First-principles data

With r²SCAN, we obtain for Nd3Ta2N6 (I4/mmm) (no spin) a density of 9.05 g/cm³ and a states at Fermi level of 0.125 per eV per atom.